Simulation summary

- Al2 Ga1 In3 P6 (C222): DFT-r2SCAN lowest photon energy hν with α ≥ 10 μm⁻¹ 2.768 eV, reflectivity at 589 nm 29.71 %, 589 nm refractive index 3.394, Im(ñ) at 589 nm 0.093, 193 nm refractive index 1.504, Im(ñ) at 193 nm 2.733
- Lu4 O3 S1 Te3 (C2): DFT-HSE06 (remark: doubtful: the k-mesh, or the interpolation on it, may be too coarse) lowest photon energy hν with α ≥ 10 μm⁻¹ 1.322 eV, reflectivity at 589 nm 24.73 %, 589 nm refractive index 1.502, Im(ñ) at 589 nm 1.312
- Ba1 S5 Sn1 Sr3 (Cm): DFT-HSE06 lowest photon energy hν with α ≥ 10 μm⁻¹ 2.179 eV, 193 nm refractive index 1.924, Im(ñ) at 193 nm 1.149
- Cs1 Hg2 Se1 Te3 Tl1 (P1): DFT-PBEsol lowest photon energy hν with α ≥ 10 μm⁻¹ 1.509 eV, reflectivity at 589 nm 34.44 %, 589 nm refractive index 3.439, Im(ñ) at 589 nm 1.130, 193 nm refractive index 1.341, Im(ñ) at 193 nm 1.684